Computed values

wurtz-stannite Cu2HgSiS4, temperature: 300
functional: Boltzmann equation in the hybrid HSE06
average lattice thermal conductivity at 300 K from the Boltzmann transport equation (HSE06): 1.81 W/m-K
mean relative phonon linewidth at 300 K (BTE, HSE06): 4.43 %
κC/(κP + κC) at 300 K (phonon BTE, HSE06): 7.87 %

Ga2GeSe (space group I-42d, tetragonal), temperature: 300
functional: Boltzmann equation in the hybrid HSE06
average lattice thermal conductivity at 300 K from the Boltzmann transport equation (HSE06): 9.02 W/m-K
min. principal κL (300 K, BTE, HSE06): 8.86 W/m-K
HSE06 Boltzmann-transport lattice thermal conductivity anisotropy (highest/lowest direction) at 300 K: 1.03
mean relative phonon linewidth at 300 K (BTE, HSE06): 1.30 %
κC/(κP + κC) at 300 K (phonon BTE, HSE06): 2.00 %

PaVO5 (space group Pma2, orthorhombic), temperature: 300, grain: 50
functional: Boltzmann equation in the hybrid HSE06
average lattice thermal conductivity at 300 K from the Boltzmann transport equation (HSE06): 6.83 W/m-K
min. principal κL (300 K, BTE, HSE06): 4.79 W/m-K
HSE06 Boltzmann-transport lattice thermal conductivity anisotropy (highest/lowest direction) at 300 K: 1.94
mean relative phonon linewidth at 300 K (BTE, HSE06): 2.54 %
κC/(κP + κC) at 300 K (phonon BTE, HSE06): 5.90 %
average lattice thermal conductivity at 300 K for a grain size of 50 nm (HSE06): 4.4 W/m-K

LiAsO3 (space group C2/c), temperature: 300
functional: Boltzmann equation in the hybrid HSE06
remark: relaxed again to a volume 8% larger than its try's
average lattice thermal conductivity at 300 K from the Boltzmann transport equation (HSE06): 4.41 W/m-K
min. principal κL (300 K, BTE, HSE06): 3.28 W/m-K
HSE06 Boltzmann-transport lattice thermal conductivity anisotropy (highest/lowest direction) at 300 K: 1.97
mean relative phonon linewidth at 300 K (BTE, HSE06): 2.77 %
κC/(κP + κC) at 300 K (phonon BTE, HSE06): 11.78 %

MgGa2SiN4 (space group Pmn21, orthorhombic), temperature: 300
functional: Boltzmann equation in the hybrid HSE06
average lattice thermal conductivity at 300 K from the Boltzmann transport equation (HSE06): 77.73 W/m-K
κL along the lowest-κL direction (HSE06, 300 K): 72.86 W/m-K
HSE06 Boltzmann-transport lattice thermal conductivity anisotropy (highest/lowest direction) at 300 K: 1.13
mean relative phonon linewidth at 300 K (BTE, HSE06): 0.41 %
κC/(κP + κC) at 300 K (phonon BTE, HSE06): 0.23 %

BiRhTe (space group P213, cubic), temperature: 300
functional: Boltzmann equation in the hybrid HSE06
average lattice thermal conductivity at 300 K from the Boltzmann transport equation (HSE06): 11.74 W/m-K
min. principal κL (300 K, BTE, HSE06): 11.74 W/m-K
HSE06 Boltzmann-transport lattice thermal conductivity anisotropy (highest/lowest direction) at 300 K: 1.00
mean relative phonon linewidth at 300 K (BTE, HSE06): 0.32 %
κC/(κP + κC) at 300 K (phonon BTE, HSE06): 0.56 %

Sb2Te3 (antimony telluride) (space group R-3m, rhombohedral), temperature: 300
functional: Boltzmann equation in the hybrid HSE06+D3
average lattice thermal conductivity at 300 K from the Boltzmann transport equation (HSE06): 2.04 W/m-K
min. principal κL (300 K, BTE, HSE06): 1.338 W/m-K
HSE06 Boltzmann-transport lattice thermal conductivity anisotropy (highest/lowest direction) at 300 K: 1.79
mean relative phonon linewidth at 300 K (BTE, HSE06): 2.52 %
κC/(κP + κC) at 300 K (phonon BTE, HSE06): 7.51 %
observed: thermal conductivity = 4.2 W/(m K) (p-type, total)

Pb2YSbO6 (space group C2/c, monoclinic), temperature: 300
functional: Boltzmann equation in the hybrid HSE06
average lattice thermal conductivity at 300 K from the Boltzmann transport equation (HSE06): 1.41 W/m-K
min. principal κL (300 K, BTE, HSE06): 1.28 W/m-K
HSE06 Boltzmann-transport lattice thermal conductivity anisotropy (highest/lowest direction) at 300 K: 1.23
mean relative phonon linewidth at 300 K (BTE, HSE06): 5.02 %
κC/(κP + κC) at 300 K (phonon BTE, HSE06): 33.78 %

La4O4Se2S (space group Amm2), temperature: 300
functional: Boltzmann equation in the hybrid HSE06
average lattice thermal conductivity at 300 K from the Boltzmann transport equation (HSE06): 3.69 W/m-K
min. principal κL (300 K, BTE, HSE06): 2.03 W/m-K
HSE06 Boltzmann-transport lattice thermal conductivity anisotropy (highest/lowest direction) at 300 K: 2.56
mean relative phonon linewidth at 300 K (BTE, HSE06): 2.27 %
κC/(κP + κC) at 300 K (phonon BTE, HSE06): 6.59 %

MgHg2ZnSe4 (space group I-4), temperature: 300
functional: Boltzmann equation in the hybrid HSE06
average lattice thermal conductivity at 300 K from the Boltzmann transport equation (HSE06): 1.31 W/m-K
min. principal κL (300 K, BTE, HSE06): 1.29 W/m-K
HSE06 Boltzmann-transport lattice thermal conductivity anisotropy (highest/lowest direction) at 300 K: 1.06
mean relative phonon linewidth at 300 K (BTE, HSE06): 4.03 %

Be2PbSiAs4 (space group I-4, tetragonal), temperature: 300
functional: Boltzmann equation in the hybrid HSE06
average lattice thermal conductivity at 300 K from the Boltzmann transport equation (HSE06): 25.22 W/m-K
min. principal κL (300 K, BTE, HSE06): 21.66 W/m-K
HSE06 Boltzmann-transport lattice thermal conductivity anisotropy (highest/lowest direction) at 300 K: 1.25
mean relative phonon linewidth at 300 K (BTE, HSE06): 0.39 %
κC/(κP + κC) at 300 K (phonon BTE, HSE06): 0.14 %

Cu2InAlS4 (space group I-4, tetragonal), temperature: 300
functional: Boltzmann equation in the hybrid HSE06
average lattice thermal conductivity at 300 K from the Boltzmann transport equation (HSE06): 6.00 W/m-K
min. principal κL (300 K, BTE, HSE06): 5.98 W/m-K
HSE06 Boltzmann-transport lattice thermal conductivity anisotropy (highest/lowest direction) at 300 K: 1.01
mean relative phonon linewidth at 300 K (BTE, HSE06): 3.56 %
κC/(κP + κC) at 300 K (phonon BTE, HSE06): 2.13 %

GaAl2N3 (space group Cm, monoclinic), temperature: 300
functional: Boltzmann equation in the hybrid HSE06
average lattice thermal conductivity at 300 K from the Boltzmann transport equation (HSE06): 129.16 W/m-K
min. principal κL (300 K, BTE, HSE06): 104.59 W/m-K
HSE06 Boltzmann-transport lattice thermal conductivity anisotropy (highest/lowest direction) at 300 K: 1.48
mean relative phonon linewidth at 300 K (BTE, HSE06): 0.27 %
κC/(κP + κC) at 300 K (phonon BTE, HSE06): 0.10 %

Y3AuO (space group Pnma), temperature: 300
functional: Boltzmann equation in the hybrid HSE06
remark: without scattering by electrons; metallic, and in good metals electrons carry most of the heat; the lattice part leaves out scattering by electrons, so may be too high
average lattice thermal conductivity at 300 K from the Boltzmann transport equation (HSE06): 2.98 W/m-K
min. principal κL (300 K, BTE, HSE06): 2.65 W/m-K
HSE06 Boltzmann-transport lattice thermal conductivity anisotropy (highest/lowest direction) at 300 K: 1.25

Ba6HfO8 (space group Fm-3m, cubic), temperature: 300
functional: Boltzmann equation in the hybrid HSE06
average lattice thermal conductivity at 300 K from the Boltzmann transport equation (HSE06): 1.70 W/m-K
min. principal κL (300 K, BTE, HSE06): 1.70 W/m-K
HSE06 Boltzmann-transport lattice thermal conductivity anisotropy (highest/lowest direction) at 300 K: 1.00
mean relative phonon linewidth at 300 K (BTE, HSE06): 6.37 %
κC/(κP + κC) at 300 K (phonon BTE, HSE06): 23.38 %

CuGeAsSe (space group Pmn21), temperature: 300
functional: Boltzmann equation in the hybrid HSE06
remark: k-mesh untested
average lattice thermal conductivity at 300 K from the Boltzmann transport equation (HSE06): 7.52 W/m-K
min. principal κL (300 K, BTE, HSE06): 6.34 W/m-K
HSE06 Boltzmann-transport lattice thermal conductivity anisotropy (highest/lowest direction) at 300 K: 1.43